DFT results

Formula & Theory & Remark & Result \\
\hline
film of Zr5Te4(110) on TiO2(112) [I41/amd] & r2SCAN+rVV10 & this method failed a lab check: work of separation & separation work 1.02 J m-2 \\
film of Mo(111) on Ba4Sb2O(001) & r2SCAN+rVV10 with HSE06 band edges & this method failed a lab check: a barrier's change between two metals on one substrate & n-SBH 0.0155 eV; p-SBH 0.940 eV \\